First-principles data

- fluorine-passivated β-Ga<sub>2</sub>O<sub>3</sub>(010) with 11.6 fluorine atoms per nm², reaction Ga* + 3 F* + 3 HBr(g) → Ga vacancy + GaBr3(g) + 3 HF(g) at a top Ga atom (originally bonded to 3 F and 2 O), 1.37 nm² cell: rev-vdW-DF2//r2SCAN+rVV10 (remark: r2SCAN+rVV10 missed its lab check on which materials etch; the surface is metastable, as it has a lower form) overall reaction energy per atom removed 2.45 eV
- gaseous CuCp(N2), name: (cyclopentadienyl)(dinitrogen)copper: binary-encounter-Bethe (BEB) theory on Hartree-Fock orbitals with an ωB97M-V threshold (remark: not checked against measurements; Hartree-Fock's electronic state may differ from DFT's) total electron-impact ionization cross section at 8 eV 0.104 Å², total electron-impact ionization cross section at 10 eV 0.927 Å², total electron-impact ionization cross section at 12 eV 1.68 Å², total electron-impact ionization cross section at 15 eV 2.86 Å², total electron-impact ionization cross section at 20 eV 5.33 Å², total electron-impact ionization cross section at 30 eV 9.74 Å²
- a-Al<sub>2</sub>O<sub>3</sub> slab with 7.2 surface OH per nm², reaction BuCCH → C6H9* + H* (by C-H scission; BuCCH = 1-hexyne), 1.11 nm² cell, gas at 10 Pa: transition-state theory on ωB97M-V//r2SCAN+rVV10 (remark: r2SCAN+rVV10 missed its lab check on sticking probabilities; a lower path may exist; includes a surface proton's move; one patch of a glass that a learned potential made; the product can fall back, so it assumes a further step that takes 1 s; the slab has a lower form; with estimated vibrations) log10 of the net rate per site in s⁻¹, ignoring competing reactions (150 °C) -13.7, log10 of the net rate per site in s⁻¹, ignoring competing reactions (250 °C) -14.0, log10 of the net rate per site in s⁻¹, ignoring competing reactions (350 °C) -14.2, log10 of the net rate per site in s⁻¹, ignoring competing reactions (450 °C) -14.3
- initially clean bixbyite In<sub>2</sub>O<sub>3</sub>(111) after adsorption of 1.7 HF/nm², reaction HF(g) → HF(surface, split or whole), 1.78 nm² cell: RPBE//r2SCAN+rVV10 (remark: not checked against measurements) mean reaction energy (from zero up to this coverage) -1.42 eV, mean reaction energy (from 0.6 per nm² up to this coverage) -1.38 eV
- diamond cubic Si, nitrogen–tin defect pair (N<sub>Si</sub>–Sn<sub>Si</sub>), charge +1, atom: N with 3 Si at 1.96 Å and 1 Sn at 2.41 Å, part of the defect: HSE06 ΔSCF on r2SCAN geometries (remark: such values missed their lab check; one k-point can split like atoms by about 0.3 eV) core-level N 1s binding-energy shift (relative to N on Si's site at charge -1) 1.82 eV
- formation of AlC<sub>6</sub>H<sub>16</sub>N(g) from 1/2 Al<sub>2</sub>(NiPr<sub>2</sub>)<sub>2</sub>H<sub>4</sub>(s), molecular crystal, space group C2/c, 2 formula units per primitive cell: r2SCAN-D4//rev-vdW-DF2 (remark: the same calculation in rev-vdW-DF2 missed its lab check on differences between like compounds) static sublimation energy (no vibrations) 151.6 kJ/mol, sublimation enthalpy at 298 K 144.7 kJ/mol
- SiFI_ad → SiF_ad + I_ad on TiSi<sub>2</sub>(021) (C49 phase, Si termination, axes b > c > a): RPBE//rev-vdW-DF2 (remark: the saddle has no imaginary mode on a rigid slab; the surface itself rearranges; the barrier may be too low, as DFT didn't follow the whole path) activation barrier from the adsorbed reactant 0.38 eV
- rutile TiO2 with 2 P for Ti and 2 N for O in 8 formula units, lowest arrangement found, stress-free, space group C2, the ideal rutile cell's axes a ≤ b: LDA (remark: the same calculation in r2SCAN+rVV10 missed its lab check; the rutile cell is partly reconstructed; the cell is polar, so this may be a frozen ferroelectric's response; undoped rutile TiO2 comes out much too soft) soft-mode frequency along a 128 cm-1, soft-mode frequency along b 128 cm-1, soft-mode frequency along c 138 cm-1, soft-mode share of the ionic permittivity along a 0.19, soft-mode share of the ionic permittivity along b 0.19, soft-mode share of the ionic permittivity along c 0.27
- Ir(111) (clean surface), P atom (in ClP; bonded to Cl, and to 3 Ir of the surface) of reacted PCl3 (split into ClP (on Ir) and 2 × Cl (on Ir)), coverage 0.98 per nm²: RPBE ΔSCF on r2SCAN+rVV10 geometries (remark: not checked against measurements; other products may be lower) core-level P 2p3/2 binding-energy shift (relative to P bonded to 3 Cl in gaseous PCl3, after adding the adsorbate-free surface's work function) -4.20 eV
- a vacancy of W in free-standing monolayer WSSe (Janus 2H): r2SCAN+rVV10+SOC (remark: such values missed their lab check) transition level above valence band (+1/0) -0.28 eV, transition level below conduction band (+1/0) 1.86 eV, transition level relative to the vacuum level (+1/0) -5.70 eV, transition level above valence band (0/-1) 0.82 eV, transition level below conduction band (0/-1) 0.76 eV, transition level relative to the vacuum level (0/-1) -4.60 eV
- Cu in Fm-3m, no. 225, substitutional Si-F pair (both on Cu sites), 108-site supercell, 4.34 Å apart, on lattice sites 4.37 Å apart, sharing 1 host neighbour: r2SCAN shortest F-Cu distance 2.23 Å, displacement of F off the lattice site 0.40 Å
- a 4-atom Al cluster on bare GaN(10-10), lowest form found, unreacted with the surface: rev-vdW-DF2 (remark: the same calculation in r2SCAN+rVV10 missed its lab check; the program warned about an electronic state) binding energy per atom against isolated adatoms (positive if bound) 0.54 eV, energy to detach one atom as an isolated adatom 1.00 eV, energy per atom relative to the bulk metal -0.09 eV, binding energy per atom against free atoms (positive if bound) 3.44 eV, energy to split into adsorbed clusters of 2 and 2 atoms 0.94 eV
- gas-phase dissociative ionization e⁻ + TiCl4(SMe2) → TiCl3(SMe2)⁺ + Cl + 2 e⁻: B2GP-PLYP-D3(BJ)//ωB97X-D3(BJ) (remark: not checked against measurements) thermochemical threshold energy at 0 K 10.39 eV
- a-Si<sub>2</sub>N<sub>2</sub>O with NH<sub>2</sub>, OH and NH surface densities of 1.7, 3.4 and 3.4 nm⁻², HfCl4 adsorbed on a full inhibitor layer of (dimethylamino)trimethylsilane (bound by SiMe3(NMe2) + H* → SiC3H9* + C2H7N; 2.5 per nm²), less one molecule per cell,, 1.18 nm² cell, gas at 10 Pa: transition-state theory on ωB97M-V//r2SCAN+rVV10 (remark: not checked against measurements; one patch of a glass that a learned potential made; the slab has a lower form; with estimated vibrations) log10 of the equilibrium fractional coverage by the intact molecule, ignoring reactions (250 °C) -2.5
- InAl<sub>7</sub>N<sub>8</sub> in Cm, no. 8, cobalt atom occupying an aluminum lattice site (Co<sub>Al</sub>), an ordered alloy, on the 4b site with 4 N neighbours at a mean 1.89 Å: r2SCAN (remark: this charge state isn't settled) distance from the Co atom to its nearest neighbour, N (charge +1) 1.87 Å, displacement of the Co atom from the lattice site (charge +1) 0.02 Å
- T′-La<sub>2</sub>PdO<sub>4</sub> in I4/mmm, no. 139, r2SCAN structure: PBEsol + Boltzmann transport with a constant mean free path (remark: not checked against measurements; it has a gap, or nearly one, in some functional, so may be no metal) transverse orbital magnetoresistance Δρ/ρ (averaged over three axes, with field times mean free path at 100 T nm) 1.3 %, transverse orbital magnetoresistance Δρ/ρ (averaged over three axes, with field times mean free path at 1000 T nm) 34 %, longitudinal orbital magnetoresistance Δρ/ρ (averaged over three axes, with field times mean free path at 100 T nm) 1.2 %, longitudinal orbital magnetoresistance Δρ/ρ (averaged over three axes, with field times mean free path at 1000 T nm) 13 %
- one Sb atom on free-standing monolayer 1H-MoS2 with O in place of one S of the upper face, at the transition state for passing through: r2SCAN+rVV10 height above the sheet's mid-plane 0.95 Å, Bader charge of Sb 0.89 e, Hirshfeld moment of Sb 0.12 μB, net spin moment 1 μB, shortest Sb-S distance 2.32 Å, shortest Sb-Mo distance 2.55 Å
- monoclinic HfO<sub>2</sub>, tungsten at an interstitial site (W<sub>i</sub>), charge +1, spin 1/2, about C1 symmetry, nucleus: O with 4 Hf at 2.15 to 2.42 Å and 1 W at 2.20 Å, 2.2 Å from the atom with the most spin: HSE06 net p spin on the atom (in its PAW sphere) 0.009 electrons
- wurtzite GaN:Sc with 50% cation substitution and Sc columns running along the c axis, stress-free, Ga24Sc24N48 cell, uniform polarization reversal through the layered hexagonal structure: r2SCAN (remark: not checked against measurements) switching barrier 97.2 meV per formula unit, energy of the reversed state relative to the start, with the dopants left in place -0.1 meV per formula unit
- vacant O site near the boundary between non-crystalline Al<sub>2</sub>O<sub>3</sub> and non-crystalline InGa<sub>3</sub>Zn<sub>2</sub>O<sub>8</sub>, 1.6 Å into the amorphous InGa3Zn2O8 from interface 2, at a site bonded to 1 Ga + 2 Zn: HSE06 (remark: one site in one model; one charge is only metastable; the glass itself may hold the carrier; includes a wider rearrangement of the stack; a lower structure may be missing; this method missed its lab check; includes rebonding) mass-weighted displacement ΔQ between the charge states (+2/0) 22.2 amu^½ Å
- lone Ru atom on a substrate-free h-BN monolayer having a divacancy, where it lands: r2SCAN+rVV10 Bader charge of Ru 0.49 e, Hirshfeld moment of Ru 0.01 μB, net spin moment 0 μB, shortest Ru-N distance 1.98 Å, shortest Ru-B distance 2.15 Å
- reaction Mo(PhEt)2* + O* → Mo(PhEt)* + cyclo[C(CH2CH3)CHCH(O)CHCHCH]* on Mo(111), PhEt: ethylbenzene: harmonic transition-state theory on rev-vdW-DF2 (remark: this method missed its lab check on barriers; only an estimate, as no saddle converged) log10 of the forward rate constant in s⁻¹ (200 °C, per site at unit coverages) 11.8, log10 of the forward rate constant in s⁻¹ (300 °C, per site at unit coverages) 11.9, log10 of the forward rate constant in s⁻¹ (400 °C, per site at unit coverages) 12.0, log10 of the backward rate constant in s⁻¹ (300 °C, per site at unit coverages) -8.8
- antipolar Pbca phase of ZrO<sub>2</sub> with 3.12% of the cations replaced by Gd, another 3.12% by Ga and 1.56% of the O atoms removed for charge compensation, stress-free, one quasi-random Zr30GdGaO63 cell: HSE06 on r2SCAN+rVV10 geometries (remark: not checked against measurements; 4f levels left out) computed band gap (counting any defect levels) 5.32 eV
- amorphous TiO2 with 4.1 OH per nm², reaction [C2H5O]* + Ru(EtCp)2 → EtCp* + [C2H5O]Ru(EtCp) (Ru(EtCp)2 = bis(ethylcyclopentadienyl)ruthenium) at a full inhibitor layer of ethanol (bound by EtOH + OH* → C2H5O* + H2O; 4.1 per nm²), less one molecule per cell,, 1.46 nm² cell: HSE06-D3(BJ)//r2SCAN+rVV10 (remark: not checked against measurements; from a constrained structure, not a true saddle; one patch of a glass that a learned potential made; the constraint may raise the top; the products lie above the transition state) transition-state energy (relative to the separated reactants) 1.93 eV
- amorphous form of W<sub>39</sub>Si<sub>23</sub>N<sub>38</sub>, without spin: r2SCAN (remark: not checked against measurements; a learned potential made the glass) density 10.99 g/cm³, density of states at the Fermi level 0.27 states/(eV atom)
- originally pristine α-quartz SiO<sub>2</sub>(0001) siloxane surface that has adsorbed 7.0 HBr per square nanometer, 1.44 nm² cell: rev-vdW-DF2//r2SCAN+rVV10 (remark: a rebuilt layer, which a real surface needn't reach) shift of the vacuum level from the unmodified surface (against the potential deep in the slab) 0.86 eV
- gas-phase reaction Mo((CH3)3CN)2Cl2 → Mo((CH3)3CN)2Cl + Cl: optB88-vdW//PBE0-D3(BJ) (remark: not checked against measurements) reaction enthalpy at 298 K 422.5 kJ/mol
- amorphous gallium-zinc oxide (5:1 Ga:Zn), Zn atom (neighbours O at 1.97, 1.98, 1.99, 2.20 and 2.33 Å; nearest metal Ga at 2.90 Å; 4.15 Å from the defect) at an O vacancy holding one H (charge 0; as H on metal; the missing O was bonded to 2 Ga and 1 Zn; nearest metals Ga at 1.7 Å, Ga at 1.8 Å, Zn at 2.4 Å, Ga at 2.9 Å and Ga at 3.1 Å): r2SCAN (remark: not checked against measurements; a learned potential made the glass; the isotropic part lacks core polarization; this form is never the stable one in HSE06) isotropic ⁶⁷Zn hyperfine coupling 9.3 MHz, principal ⁶⁷Zn hyperfine value (smallest in size) 8.5 MHz, principal ⁶⁷Zn hyperfine value (middle in size) 8.7 MHz, principal ⁶⁷Zn hyperfine value (largest in size) 10.7 MHz
- amorphous gallium-zinc oxide (1:1 Ga:Zn), Ga atom (neighbours O at 1.79, 1.84 and 1.89 Å; H at 1.70 Å; nearest metal Zn at 2.90 Å; 1.7 Å from the defect) at an O vacancy holding one H (charge 0; as H on metal; the missing O was bonded to 2 Ga and 2 Zn; nearest metals Zn at 1.9 Å, Ga at 2.1 Å, Ga at 2.1 Å, Zn at 2.3 Å and Zn at 3.2 Å): HSE06 on r2SCAN geometries (remark: a learned potential made the glass; this form is never the stable one in HSE06) net s spin on the atom (in its PAW sphere) 0.002 electrons, net p spin on the atom (in its PAW sphere) 0.003 electrons, net d spin on the atom (in its PAW sphere) 0.001 electrons
- adsorbed WBr₅ on W(110): r2SCAN+rVV10//rev-vdW-DF2 (remark: the same calculation in rev-vdW-DF2 missed its lab check; some starts fell apart, so it may be short-lived) adsorption energy (negative if bound) -6.75 eV, formation energy (against W(s), HBr(g) and H2(g)) -7.74 eV
- beta-Si3N4 in P63/m, Sb on N's site, charge 0, on the N site with 3 Si at 1.73 to 1.74 Å: r2SCAN (remark: leaves out electrons in basins with no nucleus) Bader charge of Si (mean over 2 atoms 2.1 Å from the defect's centre) 2.40 e, Bader charge of Si (one atom 2.2 Å from the defect's centre) 2.64 e, Bader charge of N (mean over 4 atoms 2.9 Å from the defect's centre) -2.30 e, Bader charge of N (mean over 2 atoms 3.1 Å from the defect's centre) -2.31 e, Bader charge of Si (one atom 3.1 Å from the defect's centre) 3.06 e, Bader charge of N (one atom 3.2 Å from the defect's centre) -2.33 e
- bare (-111) surface of monoclinic ZrO<sub>2</sub>, etch step CF4(g) → CF3 (on 1 O) + F (on 1 Zr) (CF4 breaking its C-F bond), 1.33 nm² cell: RPBE//r2SCAN+rVV10 (remark: not checked against measurements) activation barrier (from the adsorbed state) 2.07 eV, transition-state energy (relative to the separated reactants) 2.31 eV, reverse barrier 3.39 eV, overall barrier (largest rise from any state to a later one) 2.31 eV